{"formula": "monoclinic zirconia", "sg": "P21/c, No. 14", "case": "mercury substitutional on zirconium (Hg_Zr), charge -1, spin 1/2, about C1 symmetry, nucleus: Hg with 6 O at 2.12 to 2.43 Å, part of the defect, 2.2 Å from the atom with the most spin", "xc": "HSE06", "remark": "this charge is never the stable one; the isotropic part lacks core polarization", "¹⁹⁹Hg hyperfine tensor eigenvalue of smallest absolute value [MHz]": -1685, "¹⁹⁹Hg principal hyperfine constant A2 (middle in magnitude) [MHz]": -1753, "largest-magnitude principal value of the ¹⁹⁹Hg hyperfine tensor [MHz]": -2065}